Calculated properties

- Pca2₁ ZrO2 with 6.25% Ce on the cation sites, (001)-oriented film at -3% epitaxial strain, biaxial, one Zr30Ce2O64 special quasirandom structure, uniform switching through the Pbcm phase, oxygen ions passing through the cation planes: r2SCAN+rVV10 (remark: this method missed its lab check; real films switch at far lower fields) Ec (intrinsic, max. path slope, forward) 14.4 MV/cm, backward intrinsic coercive field (maximum-slope estimate from the switching path) 14.3 MV/cm
- boron-doped wurtzite AlN (16.7% of cation sites), (0001) film, -3% biaxial strain, Al40B8N48 SQS cell, homogeneous polarization switching via the h-BN-like structure: DFT-PBEsol (remark: the same calculation in r2SCAN+rVV10 missed its lab check; real films switch at far lower fields) Ec (intrinsic, max. path slope, forward) 48.5 MV/cm, backward intrinsic coercive field (maximum-slope estimate from the switching path) 48.2 MV/cm
- orthorhombic Pca2₁ HfO2, (101) thin film, -1% biaxial misfit strain, collective polarization reversal passing through the tetragonal structure: DFT-r2SCAN (remark: the same calculation in r2SCAN+rVV10 missed its lab check; real films switch at far lower fields) Ec (intrinsic, max. path slope, forward) 18.7 MV/cm, backward intrinsic coercive field (maximum-slope estimate from the switching path) 18.4 MV/cm
- lutetium-doped wurtzite GaN (16.7% of cation sites), zero stress, one Ga40Lu8N48 SQS supercell, coherent switching path through the planar layered-hexagonal structure: DFT-r2SCAN (remark: the same calculation in r2SCAN+rVV10 missed its lab check; real films switch at far lower fields) Ec (intrinsic, max. path slope, forward) 31.3 MV/cm, backward intrinsic coercive field (maximum-slope estimate from the switching path) 31.1 MV/cm
- Pca2₁ Hf0.5Zr0.5O2 with 6.25% Ti on the cation sites, ε = -3% (biaxial), (111) film, Hf15Zr15Ti2O64 SQS supercell, uniform P reversal along the tetragonal-mediated path: DFT (LDA) (remark: the same calculation in r2SCAN+rVV10 missed its lab check; real films switch at far lower fields) Ec (intrinsic, max. path slope, forward) 9.8 MV/cm, backward intrinsic coercive field (maximum-slope estimate from the switching path) 8.5 MV/cm
- boron-doped wurtzite GaN (4.17% of cation sites), (0001) film, -1% biaxial strain, Ga46B2N48 SQS cell, homogeneous polarization switching via the h-BN-like structure: DFT (LDA) (remark: the same calculation in r2SCAN+rVV10 missed its lab check; real films switch at far lower fields) Ec (intrinsic, max. path slope, forward) 46.4 MV/cm, backward intrinsic coercive field (maximum-slope estimate from the switching path) 46.5 MV/cm
- Pca2₁ ZrO2 with 25% Ti on the cation sites, σ = 0, Zr24Ti8O64 SQS (one configuration), homogeneous P reversal through Pbcm, O anions traversing the metal planes: r2SCAN+rVV10 (remark: this method missed its lab check; real films switch at far lower fields) Ec (intrinsic, max. path slope, forward) 9.8 MV/cm, backward intrinsic coercive field (maximum-slope estimate from the switching path) 10.8 MV/cm
- polar orthorhombic (Pca21) Hf0.5Zr0.5O2 with Ga on 6.25% of the cation sites and compensating vacancies on 1.56% of the O sites, (111) film at 0% biaxial strain, one quasi-random Hf15Zr15Ga2O63 cell, uniform polarization reversal through the tetragonal structure: DFT (LDA) (remark: the same calculation in r2SCAN+rVV10 missed its lab check; the tetragonal structure is distorted; real films switch at far lower fields) Ec (intrinsic, max. path slope, forward) 7.8 MV/cm, backward intrinsic coercive field (maximum-slope estimate from the switching path) 4.6 MV/cm
- Ca-doped wurtzite Al0.75Sc0.25N with 6.25% cation substitution and compensating N vacancies on 2.08% of N sites, zero stress, one Al33Sc12Ca3N47 SQS supercell, coherent switching path through the planar layered-hexagonal structure: DFT-PBEsol (remark: the same calculation in r2SCAN+rVV10 missed its lab check; real films switch at far lower fields) Ec (intrinsic, max. path slope, forward) 11.9 MV/cm, backward intrinsic coercive field (maximum-slope estimate from the switching path) 8.8 MV/cm
- wurtzite Al0.67Sc0.33N with La on 8.33% of the cation sites, (0001) film at +3% biaxial strain, one quasi-random Al28Sc16La4N48 cell, uniform polarization reversal through the layered hexagonal structure: DFT-PBEsol (remark: the same calculation in r2SCAN+rVV10 missed its lab check; real films switch at far lower fields) Ec (intrinsic, max. path slope, forward) 12.9 MV/cm, backward intrinsic coercive field (maximum-slope estimate from the switching path) 13.1 MV/cm
- wurtzite AlN with Lu on 16.7% of the cation sites, (0001) film at -2% biaxial strain, one quasi-random Al40Lu8N48 cell, uniform polarization reversal through the layered hexagonal structure: DFT (LDA) (remark: the same calculation in r2SCAN+rVV10 missed its lab check; real films switch at far lower fields) Ec (intrinsic, max. path slope, forward) 40.2 MV/cm, backward intrinsic coercive field (maximum-slope estimate from the switching path) 40.0 MV/cm
- Pca2₁ HfO2 with 6.25% Sn on the cation sites, all stresses relaxed to zero, one SQS model Hf30Sn2O64, homogeneous (not domain-wall) switching with polar and spacer layers swapped: r2SCAN+rVV10 (remark: this method missed its lab check; real films switch at far lower fields) Ec (intrinsic, max. path slope, forward) 13.6 MV/cm, backward intrinsic coercive field (maximum-slope estimate from the switching path) 13.6 MV/cm